DFT results

[EAM (force field)] tetragonal TiTa (P4/nmm, No. 129): volume per atom = 17.9 Å³ per atom
[DFT (PBEsol)] monoclinic Bi₅Sb₇(010) (Cm, No. 8), 19.9 Å slab: specific surface energy = 0.46 J/m^2
[hybrid DFT (HSE06)] hexagonal Mg₂Tl(101̄0) (P6̄2m, No. 189), 21.1 Å slab: theoretical E_gap = 0.00 eV
[hybrid DFT (HSE06)] tetragonal Mn₄Co₃Ni (P4/mmm, No. 123): D(E) averaged from about 0.2 eV below to about 0.2 eV above EF = 0.487 states/eV per atom, near-EF spin polarization = -65.09 %, maximum local spin moment = 3.707 μ_B